Crystal & Case & Functional & Remark & Electron affinity (from the bulk band edge, mean of both faces) [eV] \\
\hline
unsupported 5-cation-layer (100) slab cleaved from ferroelectric o-HfO2 (Pca21) & polar axis along c, clean surfaces & one-shot HSE06 on r²SCAN+rVV10 orbitals and geometries & not checked against measurements; the k-mesh can miss a band edge & 2.54 \\